| Crystal | Case | Method | Remark | Result |
|---|---|---|---|---|
| SiH3(NEt2) adsorbed on bare C54-TiSi2(001) | adsorbed as the whole molecule, 0.64 per square nanometre | r²SCAN+rVV10 | the thin slab distorts; the surface is metastable, as it has a lower form; a bond of the surface opens | minimum Si_ads–Si_surf bond length 2.56 angstrom; min. d(N–Ti), adsorbate N to surface Ti 2.15 angstrom; min. d(H–Ti), adsorbate H to surface Ti 1.83 angstrom; largest change in d(Si–N) from the free to the adsorbed molecule 0.229 angstrom; largest change in d(Si–H) from the free to the adsorbed molecule 0.204 angstrom; largest change in d(C–N) from the free to the adsorbed molecule 0.030 angstrom |
| SiBr adsorbate on the silicon-terminated (112) face of tetragonal-phase MoSi2 | - | rev-vdW-DF2 | the surface itself rearranges | minimum Si-Si bond length between adsorbate and surface 2.39 angstrom; minimum bond length from adsorbed-species silicon to surface molybdenum 2.65 angstrom; r(Si–Br) within the adsorbate 2.27 angstrom |